GGA-PBEsol predicts that WMoC$_{2}$ (Pmm2, no. 25) has an electronic density of states near the Fermi level (within about 0.4 eV) of 0.192 states/eV per atom.

r²SCAN predicts that Co$_{3}$PdSi$_{4}$ (R3, no. 146) has an electronic density of states near the Fermi level (within about 0.4 eV) of 0.350 states/eV per atom.

GGA-PBEsol predicts that an As(P) center (next to 2 Mo and 4 Ta) in ordered TaW0.5Mo0.5P2 (Cm) (doped with 12.5% arsenic) has an electronic density of states near the Fermi level (within about 0.4 eV) of 0.404 states/eV per atom.

AM05 gives CaFeOS (P6$_{3}$mc, no. 186) (remark: not the ground state) an electronic density of states near the Fermi level (within about 0.4 eV) of 0.620 states/eV per atom, a spin polarisation of the electronic states near the Fermi level of -78.60 % and a highest spin moment of any atom of 3.374 μB.

GGA-PBEsol gives Zn substituting for Ir in RuIr2NiSi8 (Cmmm) (1 in 4) an electronic density of states near the Fermi level (within about 0.4 eV) of 0.285 states/eV per atom.

GGA-PBE gives a neutral Ti vacancy in Ti4H5 (P-42m) (36-atom cell) an electronic density of states near the Fermi level (within about 0.4 eV) of 0.539 states/eV per atom.

TPSS predicts that CoNiB$_{2}$ (Amm2, no. 38) (remark: doubtful: the average over energy may be far from the value at the Fermi level itself, and can even change the other way) has an electronic density of states near the Fermi level (within about 0.4 eV) of 0.465 states/eV per atom.

DFT-LDA gives In3Ga2 (I4/mmm) (remark: doubtful) an electronic density of states near the Fermi level (within about 0.4 eV) of 0.377 states/eV per atom.

r²SCAN gives Mg$_{2}$SnZnO$_{4}$ (P4/mmm, no. 123) an electronic density of states near the Fermi level (within about 0.4 eV) of 0.105 states/eV per atom.

GGA-PBE predicts that TaMoC$_{2}$ (P-6m2, no. 187) has an electronic density of states near the Fermi level (within about 0.4 eV) of 0.469 states/eV per atom.

r²SCAN gives HfTiIr$_{2}$Si$_{4}$ (Pm, no. 6) (under +2% of biaxial strain in the (001) plane (on the ordered crystal's own axes)) an electronic density of states near the Fermi level (within about 0.4 eV) of 0.478 states/eV per atom.

GGA-PBEsol predicts that a neutral N interstitial defect ($\mathrm{N_{i}}$) in CuO (P4$_{2}$/mmc, no. 131) (32-atom cell) has an electronic density of states near the Fermi level (within about 0.4 eV) of 0.510 states/eV per atom.

GGA-PBEsol predicts that Bi at the Hf position in HfNbO4 (P-4m2, No. 115) (site fraction 1/4) (remark: doubtful) has an electronic density of states near the Fermi level (within about 0.4 eV) of 0.204 states/eV per atom.

GGA-PBEsol gives neutral antisite Au on the Bi sublattice (AuBi) in C15 Au$_{2}$Bi (24-atom cell) an electronic density of states near the Fermi level (within about 0.4 eV) of 0.293 states/eV per atom.

WC predicts that a neutral missing Mo atom (VMo) (site 1 of 2) in RuMo$_{3}$Si$_{8}$ (Cmmm, no. 65) (24-atom cell) has an electronic density of states near the Fermi level (within about 0.4 eV) of 0.365 states/eV per atom.

DFT-LDA gives V substituting for Zr in ZrPtS2Se2 (P3m1) (1 in 4) an electronic density of states near the Fermi level (within about 0.4 eV) of 0.271 states/eV per atom, a spin polarisation of the electronic states near the Fermi level of 42.47 %, a net spin magnetisation per cell of 1.206 μB and a highest spin moment of any atom of 1.146 μB.